{"compound": "MgP2", "space_group": "Pna2_1, orthorhombic", "method": "HSE06 hybrid DFT", "theoretical minimum direct energy gap [eV]": 2.365}
{"compound": "orthorhombic SiS2", "system": "under +5.4% shear between [100] and [010]", "method": "DSH", "remark": "doubtful: differences from other cells or methods may come from unequal k-meshes, smearings or other settings", "theoretical minimum direct energy gap [eV]": 5.171}
{"compound": "CuSiPS", "space_group": "R3m, rhombohedral", "method": "HISS", "theoretical minimum direct energy gap [eV]": 2.221}
{"compound": "Ag2HgGeSSe3", "space_group": "Cm, monoclinic", "system": "-0.5% (001) biaxial strain", "method": "HSE12s", "theoretical minimum direct energy gap [eV]": 0.898}
{"compound": "CsAuH2", "space_group": "R-3m", "method": "TASK", "theoretical minimum direct energy gap [eV]": 5.593}
{"compound": "InAlMo2O8", "space_group": "P-3m1, trigonal", "system": "+1% (0001) biaxial strain", "method": "TPSS", "theoretical minimum direct energy gap [eV]": 3.266}
{"compound": "MgHgTe2", "space_group": "P-4m2, tetragonal", "system": "same cell size and shape as CdHgTe2", "method": "DFT-LDA", "theoretical minimum direct energy gap [eV]": 0.506}
{"compound": "CdInGaSe2Te2", "space_group": "C2, monoclinic", "system": "uniaxial strain ∥ [001]: -1.2%", "method": "DSH", "theoretical minimum direct energy gap [eV]": 2.044}